Calculated properties

Compound & Symmetry & Case & Method & Remark & Result & experimental value \\
\hline
Cr8Rh & I4/mmm & - & r2SCAN & - & a-axis lattice constant 8.594 Å; unit cell dimension c 2.849 Å; ρ$_{calc}$ 8.190 g/cm^3; mean NN distance 2.397 Å; shortest nearest-neighbor distance 2.298 Å & - \\
RaGa$_2$SiSe$_6$ & P1 & neutral selenium vacancy (site 5 of 6), 30-atom supercell, elemental reference states & PET-MAD-S 1.6+D3(BJ) (machine-learned potential) & - & E$_{form}$ 2.26 eV & - \\
TiTa$_2$NbC$_4$(110) slab & P4/mmm & 6.6 Å thick & r2SCAN & - & surface energy γ 1.61 J m-2 & - \\
MAX-phase Zr$_2$InN & - & lead-for-indium substitution, sublattice concentration 1/8 & HSEsol & - & density of states within about 0.4 eV of the Fermi energy 0.319 states/eV per atom & - \\
Sr$_2$GeO$_4$ & I4/mmm & neutral hydrogen interstitial defect, 35-atom simulation cell & HSE06 & - & calculated max. energy gap near E$_F$ 4.070 eV; calculated energy of the lowest unoccupied state relative to the highest occupied state 0.000 eV & - \\
ScTaO$_4$(100) slab & Pmn2$_1$ & 5.9 Å thick & r2SCAN & - & surface energy γ 0.58 J m-2 & - \\
Cu$_2$ZnSiS$_2$Se$_2$ & P1 & - & PBEsol & doubtful: it relaxed to a cell whose proportions differ from the given one's by over 8% & m$_e$* 0.14 m_0 & - \\
PbS & P63/mmc & Sn substituting for Pb, 1 in 18 & HSE06 & - & calculated max. energy gap near E$_F$ 0.252 eV; calculated energy of the lowest unoccupied state relative to the highest occupied state 0.252 eV & undoped PbS (Fm-3m): band gap 0.42 eV (300 K) \\
Ti$_4$GaGe$_7$ & C2 & neutral gallium vacancy, 48-atom simulation cell & HISS & - & density of states within about 0.4 eV of the Fermi energy 0.275 states/eV per atom & - \\
NbS$_2$H & R3m & freestanding sheet, thickness of 4 layers & LDA & doubtful & EA 4.58 eV & - \\
TaMn4Ga & F-43m & neutral Ga vacancy, 24-atom cell & r2SCAN & - & average outward displacement of the defect's nearest neighbors -0.025 Å; max. displacement of host atoms 0.053 Å & - \\
NaAg$_3$HfS$_4$ & P-43m & neutral hafnium vacancy, 36-atom supercell, elemental reference states & LDA & doubtful: it includes the strain energy of another functional's geometry & E$_{form}$ 8.33 eV & - \\
Sr$_5$N$_2$Se$_2$(100) slab & C2/m & 11.5 Å thick & PBEsol & - & surface energy γ 0.41 J m-2 & - \\
C15 ZrFe$_2$ & - & neutral zirconium on the iron site, in the iron-rich limit, using a cell of 24 atoms & PBEsol & - & E$_{form}$ 2.33 eV & - \\
TaRh$_2$Ni(100) slab & I4/mmm & 7.7 Å thick & mBEEF & - & vacuum work function 4.61 eV & - \\
BGO (Bi$_4$Ge$_3$O$_{12}$) & - & palladium-for-germanium substitution, sublattice concentration 1/6 & r2SCAN & - & mean dopant-site bond length (CN = 4) 1.936 Å; relative change in volume per atom -0.346 % & - \\